DFT results

optB88-vdW on rev-vdW-DF2 geometries gives an ordered monolayer of the thiol C12H26S (R-SH → RS* + H*, R = dodecyl, H* on a surface anion) on bare rutile SnO2(110) (3.11 molecules per nm², 2 per cell) (remark: not checked against measurements; sensitive to the slab's thickness) a SAM formation energy per molecule vs the unfunctionalized surface and gas-phase precursor (negative if exothermic) of -3.16 eV.

optB88-vdW on rev-vdW-DF2 geometries predicts that an ordered monolayer of the carboxylic acid C13H10O2 (R-COOH → RCOO* + H*, R = biphenyl-4-yl, H* on a surface anion) on bare α-Al2O3(0001) (2.56 molecules per nm², 1 per cell) (remark: not checked against measurements) has a SAM formation energy per molecule vs the unfunctionalized surface and gas-phase precursor (negative if exothermic) of -3.15 eV.

r2SCAN+rVV10 on rev-vdW-DF2 geometries predicts that an ordered monolayer of the alcohol C18H38O (R-OH → RO* + H*, R = octadecyl, H* on a surface anion) on pristine (101) face of TiO2 in the anatase structure (5.17 molecules per nm², 2 per cell) (remark: not checked against measurements; protons moved, so the layer isn't quite the equation's product) has a SAM formation energy per molecule vs the unfunctionalized surface and gas-phase precursor (negative if exothermic) of -2.57 eV.

BEEF-vdW on rev-vdW-DF2 geometries gives an ordered monolayer of the thiol C11H24OS (R-SH → RS* + ½ H2, R = 11-hydroxyundecyl) on clean W(110) (4.04 molecules per nm², 2 per cell) (remark: not checked against measurements) a SAM formation energy per molecule vs the unfunctionalized surface and gas-phase precursor (negative if exothermic) of -2.79 eV and a work function Φ of the uncoated substrate of 5.07 eV.

BEEF-vdW on rev-vdW-DF2 geometries gives an ordered monolayer of the phosphonic acid C11H25O3P (R-PO(OH)2 → RPO3H* + ½ H2, R = undecyl) on clean Mo(110) (3.58 molecules per nm², 1 per cell) (remark: not checked against measurements) a SAM formation energy per molecule vs the unfunctionalized surface and gas-phase precursor (negative if exothermic) of -2.69 eV and a work function Φ of the uncoated substrate of 4.79 eV.

optB88-vdW on rev-vdW-DF2 geometries gives an ordered monolayer of the phosphonic acid C2H7O3P (R-PO(OH)2 → RPO3H* + H*, R = ethyl, H* on a surface anion) on bare monoclinic HfO2(001) (3.79 molecules per nm², 1 per cell) (remark: not checked against measurements) a SAM formation energy per molecule vs the unfunctionalized surface and gas-phase precursor (negative if exothermic) of -3.70 eV.

rev-vdW-DF2 gives an ordered monolayer of the alkyne C8H6 (Si-H* + R-C≡CH → Si-CH=CHR*, R = phenyl) on Si(111), with one H on each top Si atom (3.91 molecules per nm², 2 per cell) (remark: not checked against measurements) a SAM formation energy per molecule vs the unfunctionalized surface and gas-phase precursor (negative if exothermic) of -2.47 eV and an areal reaction energy ΔE/A (uncoated surface and gas as reference, ΔE < 0 favorable) of -9.7 eV/nm².

rev-vdW-DF2 gives an ordered monolayer of the thiol C11H24S (R-SH → RS* + ½ H2, R = undecyl) on clean Au(111) (4.58 molecules per nm², 1 per cell) (remark: not checked against measurements; without the metal adatoms that real thiolates bind; without the herringbone reconstruction) a SAM formation energy per molecule vs the unfunctionalized surface and gas-phase precursor (negative if exothermic) of -1.43 eV and an areal reaction energy ΔE/A (uncoated surface and gas as reference, ΔE < 0 favorable) of -6.6 eV/nm².

r2SCAN+rVV10 on rev-vdW-DF2 geometries gives an ordered monolayer of the phosphonic acid C12H11O3P (R-PO(OH)2 → RPO3H* + ½ H2, R = biphenyl-4-yl) on clean Ru(0001) (4.54 molecules per nm², 2 per cell) (remark: not checked against measurements) a SAM formation energy per molecule vs the unfunctionalized surface and gas-phase precursor (negative if exothermic) of -2.99 eV and a work function Φ of the uncoated substrate of 5.16 eV.

optB88-vdW on rev-vdW-DF2 geometries predicts that an ordered monolayer of the alkyne C14H26 (R-C≡CH → RCC* + ½ H2, R = dodecyl) on clean TiN(100) surface (3.2 molecules per nm², 2 per cell) (remark: not checked against measurements) has a SAM formation energy per molecule vs the unfunctionalized surface and gas-phase precursor (negative if exothermic) of -1.79 eV.

optB88-vdW on rev-vdW-DF2 geometries gives an ordered monolayer of the thiol C10H5F17S (R-SH → RS* + ½ H2, R = 1H,1H,2H,2H-perfluorodecyl) on clean Ag(111) (3.47 molecules per nm², 1 per cell) (remark: not checked against measurements; without the metal adatoms that real thiolates bind) a SAM formation energy per molecule vs the unfunctionalized surface and gas-phase precursor (negative if exothermic) of -1.91 eV.

rev-vdW-DF2 gives an ordered monolayer of the phosphonic acid C12H24F3O3P (R-PO(OH)2 → RPO3H* + H*, R = 12,12,12-trifluorododecyl, H* on a surface anion) on clean monoclinic WO3(001) (1.84 molecules per nm², 1 per cell) (remark: not checked against measurements; protons moved, so the layer isn't quite the equation's product) a SAM formation energy per molecule vs the unfunctionalized surface and gas-phase precursor (negative if exothermic) of -2.88 eV and an areal reaction energy ΔE/A (uncoated surface and gas as reference, ΔE < 0 favorable) of -5.3 eV/nm².

optB88-vdW on rev-vdW-DF2 geometries predicts that an ordered monolayer of the carboxylic acid C13H26O2 (R-COOH → RCOO* + H*, R = dodecyl, H* on a surface anion) on bare Cu2O(111) (3.23 molecules per nm², 1 per cell) (remark: not checked against measurements; a non-stoichiometric surface may be more stable; protons moved, so the layer isn't quite the equation's product; includes a rearrangement of the surface) has a SAM formation energy per molecule vs the unfunctionalized surface and gas-phase precursor (negative if exothermic) of -2.85 eV.

optB88-vdW on rev-vdW-DF2 geometries gives an ordered monolayer of the silanetriol C11H24O3Si (O-H* + R-Si(OH)3 → O-Si(OH)2R* + H2O, R = undec-10-enyl) on α-cristobalite SiO2(101) surface with 4.9 single silanol groups per nm² (4.9 molecules per nm², 2 per cell) (remark: not checked against measurements; the silanes aren't cross-linked) a SAM formation energy per molecule vs the unfunctionalized surface and gas-phase precursor (negative if exothermic) of -1.94 eV.

rev-vdW-DF2 predicts that an ordered monolayer of the phosphonic acid C18H39O3P (R-PO(OH)2 → RPO3* + H2, R = octadecyl) on clean Cu(111) (4.55 molecules per nm², 1 per cell) (remark: not checked against measurements) has a SAM formation energy per molecule vs the unfunctionalized surface and gas-phase precursor (negative if exothermic) of -2.07 eV, an areal reaction energy ΔE/A (uncoated surface and gas as reference, ΔE < 0 favorable) of -9.4 eV/nm² and a work function Φ of the uncoated substrate of 5.08 eV.

optB88-vdW on rev-vdW-DF2 geometries gives an ordered monolayer of the thiol C18H38S (R-SH → RS* + H*, R = octadecyl, H* on a surface anion) on clean monoclinic ZrO2(-111) (2.25 molecules per nm², 1 per cell) (remark: not checked against measurements) a SAM formation energy per molecule vs the unfunctionalized surface and gas-phase precursor (negative if exothermic) of -3.49 eV.